Interstitial phosphorus in cubic Ni3Si in Pm-3m (alternative low-energy site, P coordinated by 8 Ni and 2 Si, 1.01 Å from the nearest ideal Ni position, with host Ni displaced off-lattice) was studied in DFT-r2SCAN, where its P Bader charge equals -0.70 e and its phosphorus atomic volume V from Bader partitioning equals 12.3 Å^3. A Cl atom (in Cl5Si2; bonded to Si; one of 5 alike) of reacted Si2Cl6 (split into Cl5Si2 (on As) and Cl (on Ga)) on bare GaAs(110) surface (coverage 0.74 × 10¹⁴ cm⁻²) was studied in PBEsol ΔSCF on r²SCAN+rVV10 geometries (remark: its lab check passed, but had no case like this; other products may be lower), where its Cl 2p3/2 core ionization energy (relative to the vacuum level of the surface with no adsorbate, calibrated using one experimental peak) equals 205.09 eV. Within transition-state theory with Eckart tunneling on ωB97M-V//ωB97X-D3(BJ), the gas-phase reaction Hf(CH3O)(MeCp)2(CH3) + cyclo[CH2SiH2CH2SiH2] → Hf(CH2SiH2CH2SiH2OCH3)(MeCp)2(CH3) (second reactant: a molecular model of a carbosilane ring of two Si; surface modeled: a low-k organosilicate) (remark: not checked against measurements; part of the path wasn't followed, so the barrier may be higher) is found to have a log10 k_HPL at 100 °C (k in cm³/molecule/s) of -28.4, a log10 k_HPL at 200 °C (k in cm³/molecule/s) of -26.1, a log10 k_HPL at 300 °C (k in cm³/molecule/s) of -24.6 and a log10 k_HPL at 400 °C (k in cm³/molecule/s) of -23.5. an intermediate of the gas-phase ligand exchange Pt(CH2CHCH2)2 + SiH3N(CH3)2 → Pt(CH2CHCH2)(N(CH3)2) + SiH3CH2CHCH2 (singlet, with both the old and the new bonds) was studied in r²SCAN-D4//ωB97X-D3(BJ) (remark: not checked against measurements), where its relative enthalpy at 298 K (vs. separated reactants) equals 40.9 kJ mol⁻¹. Within r²SCAN+rVV10, h-BN-like ZnS with 33.3% Cd substitution on the cation sublattice, layers constrained to be planar (zero stress, one Zn32Cd16S48 special quasirandom structure (SQS)) is found to have an average Bader charge of Zn of 1.00 e, an average Bader charge of Cd of 0.98 e and an average Bader charge of S of -0.99 e. Interstitial nickel in cubic ordered AlSb0.75As0.25 in P-43m (chemically ordered alloy, elemental reservoirs (Δμ_i = 0 for all species)) was studied in r²SCAN+rVV10 with HSE06 band edges (remark: a lower state may be missing; not checked against measurements), where its formation energy (E_F = E_g/2) equals 1.19 eV and its lowest-formation-energy charge state at midgap equals 0.00 e. the reaction RuO4* → RuO3* + O* on Ru(0001) precovered with 5.9 CH3 per nm² (1.02 nm² cell) was studied in harmonic transition-state theory on RPBE//rev-vdW-DF2 (remark: any barrier to entering the layer is left out; may be too fast, as any rise to the separated fragments isn't counted), where its log10 of the reactive sticking probability at 300 °C, assuming no blocking by the layer equals 0.0. the surface reaction WO2Cl2_ad → WOCl2_ad + O_ad on Si-terminated WSi2(112) (tetragonal phase) in the presence of 18.5 coadsorbed W per nm² (slab cell with a surface area of 1.24 nm²) was studied in harmonic transition-state theory on r²SCAN+rVV10//rev-vdW-DF2 (remark: the same calculation in rev-vdW-DF2 missed its lab check on clean surfaces' barriers; the barrier may be too high, as the path starts above the reactants' lowest state; the surface itself rearranges; the layer is metastable; only an estimate, as no saddle converged; may be too fast, as any rise to the separated fragments isn't counted; further bonds break past the saddle), where its base-10 logarithm of the reactive sticking coefficient at 300 °C equals 0.0.